First-principles data

| formula | system | theory | remark | result |
|---|---|---|---|---|
| reaction Ni(CH2CCH2)(Cp)* → Ni(Cp)* + CH2CCH2* on Si-terminated NiSi2(111) | - | r²SCAN+rVV10//rev-vdW-DF2 | this method puts whole depositions too far uphill | ΔEr (each adsorbed species calculated separately) -0.72 eV |
| MeOH adsorbed on bare bixbyite Y2O3(111) | coverage 0.52 per nm², reacted: split into CH3O (on Y) and H (on O), 1 O-H bond opened | ωB97M-V//r²SCAN+rVV10 | other products may be lower | adsorption energy of the reacted state relative to the gas-phase molecule (negative if exothermic) -2.57 eV |